ordered Hf0.5Ti0.5In (P4/mmm) was studied in r²SCAN, where its modulus of rigidity (G) equals 61.7 GPa, its Young modulus equals 154 GPa, its Poisson's coefficient ν equals 0.25, its D_calc equals 9.33 g/cm3, its bulk modulus under hydrostatic loading equals 101 GPa and its universal anisotropy index A^U equals 0.41.
Within r2SCAN+rVV10, Cs4AgAuP2 (C2/m) is found to have a P 3p orbital occupancy per atom of 4.5 and an occupied P 3p band centre relative to the VBM of -1.54 eV.
Within r²SCAN, Ca2Ni3PtSb4 (P-4m2) is found to have an average net Bader charge per Ca atom of 1.44 e, an average net Bader charge per Ni atom of -0.36 e, an average net Bader charge per Pt atom of -1.09 e and an average net Bader charge per Sb atom of -0.17 e.
Within r²SCAN, K3SrAc2O6 (C2/m) is found to have a formation enthalpy of -2.49 eV per atom.
MnCr2TiO6 (R3) was studied in r2SCAN+U shifted to the HSE06 gap, where its zero-frequency electronic refractive index equals 2.31, its optical dielectric constant equals 5.34, its refractive index n (λ = 589 nm) equals 2.43, its long-wavelength birefringence equals 0.040, its double refraction for 589 nm light equals 0.039 and its νd equals 13.
SrCu2P2 (I4/mmm) was studied in r²SCAN, where its formation enthalpy equals -0.64 eV per atom.
The Mössbauer signal from 193Ir nuclei in Rb2K2IrO4 (C2/m) was studied in r²SCAN, where its Ir isomer shift relative to Ir metal equals 1.82 mm/s.
C15H13Cl2N3O5 (Cc) was studied in r2SCAN+rVV10, where its hole eff. mass (3° from ab-plane normal) equals 9.3 m_e and its hole effective mass along [010] equals 26 m_e.
Within HSE06, RbGeH (P21/m) is found to have a calculated minimum vertical gap between the valence and conduction bands of 1.14 eV and a calculated band gap with SOC of 1.04 eV.
Na2MnTiS4 (P2/m) was studied in r²SCAN, where its PDOS(EF) of manganese 3d orbitals per eV per atom of Mn equals 0.25, its PDOS(EF) of titanium 3d orbitals per eV per atom of Ti equals 0.53 and its PDOS(EF) of sulfur 3p orbitals per eV per atom of S equals 0.14.
YbCl3 (P42/mnm) was studied in r2SCAN+rVV10, where its total magnetic moment per atom equals 0.00 μ_B/atom.
YCo3Al2 (P6/mmm) was studied in r²SCAN, where its shortest Co–Al distance equals 2.42 Å and its shortest Y–Al distance equals 2.99 Å.